{"compound": "diamond-cubic Ge", "space_group": "Fd-3m", "system": "Br on Ge's site, charge +1, no free-carrier scattering", "method": "PBEsol (partly with r2SCAN force constants) + T-matrix and Boltzmann transport", "remark": "the same calculation in r2SCAN missed its lab check on dopants that give free carriers; rough, as its electronic state depends on the k-points; the host's gap nearly or wholly closes in this functional", "phononic thermal conductivity at 300 K with 1 × 10¹⁷ defects per cubic centimeter [W m⁻¹ K⁻¹]": 49.8, "κL at 300 K with 1 × 10¹⁸ defects/cm³ [W m⁻¹ K⁻¹]": 48.7, "lattice thermal conductivity κl (300 K, 1e19 defects/cm³) [W m⁻¹ K⁻¹]": 42.0, "κL at 300 K with 1 × 10²⁰ defects/cm³ [W m⁻¹ K⁻¹]": 24.8, "lattice thermal conductivity κL (300 K, 1e21 defects/cm³) [W m⁻¹ K⁻¹]": 9.18}
{"compound": "amorphous Ta2O5 with 4.7 OH per nm²", "system": "reaction [C6H6N]* + MoCl5 → Cl* + [C6H6N]MoCl4 at a full inhibitor layer of aniline (bound by aniline + OH* → C6H6N* + H2O; 3.9 per nm²), less one molecule per cell,, 1.27 nm² cell", "method": "HSE06-D3(BJ)//r2SCAN+rVV10", "remark": "not checked against measurements; an unconfirmed saddle; one patch of a glass that a learned potential made; the slab has a lower form", "transition-state energy relative to the separated reactants [eV]": -0.87}
{"compound": "SiO2/Si(001) stack (structure 2)", "system": "Si atom (bonded to 1 H at 1.48 Å, 2 O at 1.64 to 1.65 Å and 1 Si at 2.45 Å; 0.9 Å into the amorphous SiO2 from the interface) in a stack", "method": "HSE06", "remark": "one small model of the interface", "ground-state IAO charge of Si [e]": 1.17}
{"compound": "bare wurtzite ZnO(10-10)", "system": "reaction Zn* + HfCl4(g) → [1 Hf in Zn's place, with 2 Cl adsorbed]* + ZnCl2(g) at a top Zn atom (originally bonded to 3 O), 1.34 nm² cell", "method": "RPBE//r2SCAN+rVV10", "remark": "not checked against measurements", "energy change of the conversion reaction [eV]": -2.18}
{"compound": "Nb at the Cu(111)/β-Si3N4(0001) coincidence interface", "system": "0.50 nm² of interface per solute atom, surface cell ratio 9:1, relative rotation 0°, residual Si3N4 strain -0.3% / -0.3%", "method": "r2SCAN", "remark": "this method missed its lab check; an idealized interface, with no sites tried inside the Si3N4; the conductor would break within itself first; the fracture surfaces are metastable; includes a transfer of charge that parted faces wouldn't have", "Δ(2γ_int) per solute atom in the Rice-Wang model, solute on the Si3N4 fracture surface (negative = embrittling) [eV]": -0.92, "solute-induced change in the work of separation per unit area, with the solute left on the Si3N4 fracture surface [J/m²]": -0.30}
{"compound": "VO(OH)3(H2O)⁻ (aq)", "system": "trigonal bipyramidal, doublet", "method": "B3LYP-D4/C-PCM with 12 explicit outer waters", "average V–O(oxo) bond length [Å]": 1.629, "d_avg(V–OH) [Å]": 1.932, "mean V–O(aqua) distance [Å]": 2.090, "mean number of solute–H···OH₂ hydrogen bonds to the outer waters": 5, "average number of hydrogen bonds accepted from outer-sphere water molecules": 7}
{"compound": "the aqueous cleavage of the B-O bond of B(OH)F-OSi(OH)3 (a cluster model of borosilicate glass) by acid hydrolysis with H3O⁺", "system": "3 further explicit waters, etchant at 1 mol/L, associative path", "method": "ωB97M-V/C-PCM//B3LYP-D4", "remark": "this method missed its lab check; probably too high, as the hydronium must stay beside the bond", "G_rel of the product complex (25 °C, reference: infinitely separated reactants) [kJ/mol]": 43.5}
{"compound": "gas-phase reaction ZnMe(OiPr) → ZnHMe + Me2CO", "method": "PBE0-D3(BJ)", "remark": "not checked against measurements", "one-step enthalpy of the transition state relative to the reactants at 298 K [kJ/mol]": 129.9, "Δ‡S (one step, 298 K, 1 bar) [J/(mol K)]": -8}
{"compound": "V_O–Cl complex near the a-SiO2/a-InGaZnO4 interface", "system": "2.2 angstroms inside the InGaZnO4 (amorphous) from interface 1", "method": "HISS", "remark": "one site in one model; a lower structure may be missing; not checked against measurements", "binding energy of Cl relative to a free Cl atom (positive if bound), Fermi level at the VBM of amorphous InGaZnO4 [eV]": 0.68, "chlorine binding energy (positive when bound, relative to the free atom) for a midgap Fermi level in amorphous InGaZnO4 [eV]": 2.46}
{"compound": "gas-phase reaction PH2(tBu) + HF → PH(tBu)F + H2", "method": "r2SCAN-D4//PBE0-D3(BJ)", "reaction enthalpy change, ΔH_rxn (298 K) [kJ/mol]": -17.3}
{"compound": "bare W(110)", "system": "C atom (in CH3; bonded to 3 H, and to 3 W of the surface; one of 2 alike) of reacted HfCp2Me2 (split into C10H10Hf (on W) and 2 × CH3 (on W)), coverage 0.88 per nm²", "method": "PBEsol ΔSCF on r2SCAN+rVV10 geometries", "remark": "not checked against measurements; other products may be lower", "core-level C 1s binding-energy shift (relative to C bonded to 3 H and Hf in gaseous HfCp2Me2, after adding the adsorbate-free surface's work function) [eV]": 0.81}
{"compound": "HCHO adsorbate on the clean (111) surface of copper", "system": "molecularly adsorbed at 1.14 per nm²", "method": "RPBE", "remark": "the same calculation in r2SCAN+rVV10 missed its lab check", "E_ads (negative for stable adsorption) [eV]": 0.32}
{"compound": "a-GaZnO (Ga:Zn = 2:1)", "system": "O atom (bonded to 3 Ga at 1.82 to 2.06 Å), pristine structure from quench run 1", "method": "r2SCAN with semicore states", "remark": "such values missed their lab check; a learned potential made the glass", "¹⁷O quadrupolar coupling constant C_Q [MHz]": 5.36}
{"compound": "(01-12) surface of α-AlF3 at its pentacoordinate site", "system": "ligand transfer F* + GeCl4 → Cl* + GeFCl3, which hands Cl to a top Al atom (originally bonded to 5 F), lateral cell area of 1.92 nm²", "method": "ωB97M-V//r2SCAN+rVV10", "remark": "r2SCAN+rVV10 missed its lab check on barriers; a lower path may exist", "intrinsic barrier from the adsorbed state [eV]": 0.51, "transition-state energy relative to the separated reactants [eV]": -0.20, "reverse activation barrier relative to the adsorbed products [eV]": 0.18}
{"compound": "adlayer of SiH on Si-terminated PtSi(011) (axes b < a < c)", "system": "simulation cell of 1.58 nm² in the surface plane", "method": "rev-vdW-DF2", "work function Φ at 0.6 nm⁻² [eV]": 4.95, "q_Bader per adsorbate (average, 0.6 nm⁻²) [e]": 0.57, "work function Φ at 2.5 nm⁻² [eV]": 4.81, "q_Bader per adsorbate (average, 2.5 nm⁻²) [e]": 0.28, "work function Φ at 5.1 nm⁻² [eV]": 4.51, "q_Bader per adsorbate (average, 5.1 nm⁻²) [e]": 0.23}
{"compound": "Fe substitutional at the W site of freestanding single-layer 2H-WS2", "method": "r2SCAN+rVV10", "remark": "such values missed their lab check", "(-/2-) double acceptor level above the valence band [eV]": 2.35, "(-/2-) double acceptor level below the conduction band [eV]": -0.38, "CTL (-1/-2) w.r.t. vacuum [eV]": -3.60}
{"compound": "bare (110) face of molybdenum", "system": "reaction MoCl5 → MoCl4* + Cl* at a full inhibitor layer of 1-hexyne (bound by BuCCH → C6H9* + ½ H2; 5.9 per nm²), less one molecule per cell,, A = 1.54 nm², P = 10 Pa", "method": "transition-state theory on optB88-vdW//r2SCAN+rVV10", "remark": "not checked against measurements; from a constrained structure, not a true saddle; other bonds change too; the adsorbed precursor is ionized, so this holds only at about one per cell; the inhibitors move aside, over an unknown barrier; the product can fall back, so it assumes a further step that takes 1 s; the rate leaves out the wait in a deeper state, so may be far too fast; the top may be a constrained point on the way into the layer; with estimated vibrations", "common logarithm of the net per-site reaction rate in s⁻¹ at 250 °C, competition from other reactions ignored": 1.8, "common logarithm of the net per-site reaction rate in s⁻¹ at 400 °C, competition from other reactions ignored": -1.8, "common logarithm of the net per-site reaction rate in s⁻¹ at 550 °C, competition from other reactions ignored": -4.0}
{"compound": "amorphous indium gallium zinc oxide with an atomic ratio of In:Ga:Zn = 4:2:3", "system": "O atom (bonded to 2 In and 2 Zn; 2.95 Å from the defect) at an O vacancy holding one H (charge +1; as H on metal; the missing O was bonded to 2 In and 2 Ga; nearest metals Ga at 1.8 Å, Ga at 2.1 Å, In at 2.5 Å, In at 2.5 Å and Zn at 3.2 Å)", "method": "r2SCAN", "remark": "such values missed their lab check; a learned potential made the glass", "¹⁷O quadrupolar coupling constant C_Q [MHz]": -2.12, "asymmetry ηQ of the quadrupole coupling tensor": 0.56}
{"compound": "aqueous reaction Si(NHSiH3)(OSiH3)(OH)-NHSiH3 + H3O⁺ (acid hydrolysis of the Si-N bond, silicon oxynitride cluster model)", "system": "plus 3 explicit H2O, etchant conc. 1 M, proceeding associatively", "method": "r2SCAN-D4/SMD//B3LYP-D4", "remark": "this method missed its lab check", "reactant-complex free energy at 25 °C, referenced to the free reactants [kJ/mol]": 24.7, "relative Gibbs energy of TS1 (Si-O formation, 25 °C, separated reactants taken as zero) [kJ/mol]": 50.6, "relative free energy ΔG of the adduct IM1 at 25 °C (separated reactants taken as zero) [kJ/mol]": 32.0, "G(INT2, adduct) − G(separated reactants) at 25 °C [kJ/mol]": 42.4, "free energy of adduct intermediate IM3 with respect to the isolated reactants at 25 °C [kJ/mol]": 0.8, "ΔG_TS4 relative to the sum of the isolated reactants (Si-N scission, T = 25 °C) [kJ/mol]": 21.2}
{"compound": "pseudomorphic Al on Pt(110)", "system": "1 monolayer", "method": "r2SCAN+rVV10", "remark": "the program warned about an electronic state; the slab's magnetism may be an artefact; includes a change of the substrate itself", "vacuum level relative to the Fermi level [eV]": 3.91, "shortest interfacial bond length to substrate Pt [Å]": 2.46, "net atomic charge from Bader analysis, per first-layer atom [e]": 1.96, "absolute Hirshfeld spin moment per atom of the top layer [Bohr magnetons]": 0.00}
{"compound": "the second intermediate in the aqueous cleavage of the Si-Si bond of SiH2(OH)-Si(SiH3)2GeH3 (a cluster model of SiGe) by OH⁻", "system": "3 further explicit waters, etchant at 1 mol/L, associative path; at this point: with the bond broken and a new group on the center", "method": "ωB97M-V/SMD//B3LYP-D4", "q_IAO(central Si) [e]": 1.37, "intrinsic atomic orbital (IAO) charge of the departing silicon [e]": -0.46}
{"compound": "polar o-phase (Pca21) ZrO2 (111) film with 5 layers of metal ions and vacuum on both sides", "system": "polar axis along c, 2 O replaced by NH on each surface per 46 Å² cell", "method": "r2SCAN+rVV10", "remark": "the same calculation in HSE06 missed its lab check; sensitive to the arrangement of H; the k-mesh can miss a band edge", "ionization energy from the bulk VBM at the positive polar surface [eV]": 5.47, "IE from the bulk valence band edge (P⁻ face) [eV]": 6.88}
{"compound": "Mg in place of one Rh atom 1.8 Å below the Rh(100) surface", "method": "RPBE on rescaled rev-vdW-DF2 geometries", "remark": "the same calculation in rev-vdW-DF2 missed its lab check on pure metals", "Mg-for-Rh substitution energy vs. solid magnesium and rhodium [eV]": -0.81, "E_segr from a like site at 3.7 Å depth to this site (negative if exothermic) [eV]": -0.14}
{"compound": "gas-phase ligand-exchange reaction RuOF4 + Al(CH3)3 → RuO(CH3)F3 + Al(CH3)2F", "method": "ωB97X-D3(BJ)", "ΔS_rxn at 298 K and 1 bar [J/(mol K)]": 15.6, "ZPE correction to ΔH_rxn [kJ/mol]": 4.7}